Q: What does r²SCAN+D3(BJ) give for WMo6 [R-3m]?
A: The mean atomic volume is 15 Å3/atom.

Q: What does GGA-PBEsol give for Al2B3N5 [R3m] (under biaxial strain of -1.5% in the (0001) plane)?
A: The strain energy Es is 7.293 meV per atom and the average in-plane stress (tensile positive) is -10.47 GPa.

Q: What does SCAN+rVV10 give for HfPt5 [Cmmm]?
A: The mean atomic volume is 15 Å3/atom.

Task: estimate the HSE result for ScZrN [P-6m2] (under biaxial strain of +1.5% in the (11-20) plane).
Answer: N(E) within ~0.2 eV of EF 0.231 states/eV per atom, strain energy Es 6.086 meV per atom and average in-plane stress (tensile positive) 4.038 GPa